DFT results

## RuAl (ruthenium aluminide) (Pm-3m, no. 221), Nb_Al at the (110) APB, fault vector 1/2[1-11], slid laterally off the ideal configuration
RPBE on r²SCAN geometries results
remark: not checked against measurements
segregation energy at the site closest to the fault plane (negative = bound): 0.102 eV
ΔE_seg (most favorable site near the fault, negative = segregation favored): 0.006 eV

## Cu (copper) (Fm-3m, no. 225), In_Cu at the (111) extrinsic stacking fault
RPBE on r²SCAN geometries results
remark: not checked against measurements
segregation energy at the site closest to the fault plane (negative = bound): -0.039 eV

## stepped Rh(211) with one Rh atom at a depth of 0.7 Å replaced by S, off-site relaxation of S
rev-vdW-DF2 results
remark: this method missed its lab check on pure metals; metastable, as a structure with a displaced host atom lies over 1 eV lower; reference state: run without spin, though it may be magnetic
seg. energy (ref. like site at depth 4.5 Å, negative favors this site): -2.01 eV

## Sb substituting for one Si atom at a depth of 0.6 Å in Co/Si-terminated CoSi(100), off-site relaxation of Sb
rev-vdW-DF2 results
remark: this method missed its lab check on pure metals
seg. energy (ref. like site at depth 4.4 Å, negative favors this site): -1.97 eV

## Al (aluminum) (Fm-3m, no. 225), W_Al at the unstable stacking fault along the 1/6[11-2] slip path on (111)
PBEsol on r²SCAN geometries results
remark: not checked against measurements; the reference site may not be converged
segregation energy at the site closest to the fault plane (negative = bound): 0.191 eV
ΔE_seg (most favorable site near the fault, negative = segregation favored): -0.013 eV

## Ag (Fm-3m), Pd on Ag's site at the intrinsic stacking fault on (111)
PBEsol on rescaled r²SCAN geometries (VASP) results
remark: not checked against measurements
segregation energy at the site closest to the fault plane (negative = bound): 0.029 eV
ΔE_seg (most favorable site near the fault, negative = segregation favored): 0.000 eV

## AlN (aluminum nitride) (P6_3mc, no. 186), Y solute atom at an Al lattice site near the I1 SF on (0001), q = 0
r2SCAN meta-GGA results
remark: not checked against measurements
segregation energy at the site closest to the fault plane (negative = bound): -0.089 eV
change in fault energy per 1% of sites, estimated for a dilute random solid solution: 5.1 mJ/m²

## Ir (iridium) (Fm-3m, no. 225), Os_Ir at the unstable stacking fault along the 1/6[11-2] slip path on (111)
PBEsol on r²SCAN geometries results
remark: not checked against measurements
segregation energy at the site closest to the fault plane (negative = bound): 0.089 eV
ΔE_seg (most favorable site near the fault, negative = segregation favored): -0.063 eV